We ran r²SCAN on Hf3Nb4C3N4 (space group Cm) (+1% [010] uniaxial strain) and found that its longest distance from N to its first shell of neighbours is 2.362 Å and its mean transverse strain is -0.246 %.

When Ge3Si3C2 (space group R3m) is calculated with GGA-PBEsol, the calculated band gap is 0.00 eV.